Simulation summary

compound	symmetry	theory	result
CdHgZn2S4	I-4	Stillinger-Weber (force field)	modulus of rigidity (Hill average) 28.39 GPa; polycrystalline Young's modulus (Hill) 75.47 GPa; maximum zone-centre phonon frequency ω<sub>max</sub> of the modelled cell 454.2 cm-1; enthalpy of mixing ΔH<sub>mix</sub> from the I-42d end members HgZnS<sub>2</sub> and CdZnS<sub>2</sub> 0.024 meV atom⁻¹; ν<sub>VRH</sub> 0.329; polycrystalline longitudinal elastic wave velocity v<sub>l</sub> 4.573 km s⁻¹
Sc3AsS	P21/m	PET-MAD-S 1.6 (machine-learned potential)	modulus of rigidity (Hill average) 55.56 GPa; polycrystalline Young's modulus (Hill) 134.8 GPa; maximum zone-centre phonon frequency ω<sub>max</sub> of the modelled cell 360.4 cm-1; ν<sub>VRH</sub> 0.213; polycrystalline longitudinal elastic wave velocity v<sub>l</sub> 6.218 km s⁻¹; transverse wave speed c<sub>T</sub> in a polycrystalline solid 3.753 km s⁻¹
Co<sub>4</sub>Pt<sub>5</sub>Ni	P4/mmm, tetragonal	MACE-MPA-0 (machine-learned potential)	modulus of rigidity (Hill average) 102.6 GPa; polycrystalline Young's modulus (Hill) 268.1 GPa; single-crystal elastic constant C11 419.3 GPa; single-crystal elastic constant C12 116.7 GPa; single-crystal elastic constant C13 183.9 GPa; single-crystal elastic constant C33 283.6 GPa
Co<sub>4</sub>Se<sub>4</sub>BrCl<sub>3</sub>	P1, triclinic	r²SCAN+rVV10	modulus of rigidity (Hill average) 21.93 GPa; polycrystalline Young's modulus (Hill) 55.32 GPa; enthalpy of mixing ΔH<sub>mix</sub> from the C2/m end members CoSeBr and CoSeCl 1.866 meV atom⁻¹; ν<sub>VRH</sub> 0.262